First-principles data

Q: What does r2SCAN meta-GGA give for Ga2InP2Sb (Cm)?
A: The average nearest-neighbor distance around Ga (CN = 4) is 2.461 angstrom and the average nearest-neighbor distance around In (CN = 4) is 2.660 angstrom.

Task: estimate the r2SCAN+SOC result for the (100) ordered InGaS2.5Se0.5 surface (C2) (film thickness 18.6 Å) (remark: doubtful: it includes the strain energy of another functional's geometry).
Answer: surface energy 0.06 J m-2

Q: What does GGA-PBEsol give for the (10-10) Al2Ti surface (P6_3/mmc) (film thickness 13.2 Å)?
A: The average DOS within approximately ±0.2 eV of the Fermi level is 0.650 states/eV per atom.

Task: estimate the r2SCAN meta-GGA result for a neutral zirconium-site vacancy in C3TiZr2 (I4/mmm) (30-atom supercell).
Answer: average DOS within approximately ±0.4 eV of the Fermi level 0.263 states/eV per atom

Q: What does r2SCAN meta-GGA give for the (001) surface of HfCo4Ge6 (I-42m) (12.8 Å film)?
A: The WF is 5.07 eV.

Task: estimate the HSE12 result for the (001) surface of Ti2MoGe6 (C222) (6.7 Å film) (remark: doubtful: it includes the strain energy of another functional's geometry).
Answer: surface energy 1.79 J m-2

Task: estimate the r2SCAN meta-GGA result for a gold-for-silver substitution (site 3 of 4) in Ag4Cu5 (P3m1) (doped with 3.57% gold).
Answer: average DOS within approximately ±0.4 eV of the Fermi level 0.280 states/eV per atom

Task: estimate the HSE06 hybrid DFT result for a tellurium-for-vanadium substitution in palmierite-type strontium orthovanadate (on 1 of 4 sublattice sites).
Answer: computed maximum gap around the Fermi energy 2.481 eV and computed E_LUMO − E_HOMO 0.000 eV
Experimentally, undoped Sr3V2O8 (rhombohedral, R-3m) has an optical gap of 3.85 eV (fundamental absorption boundary, optical absorption).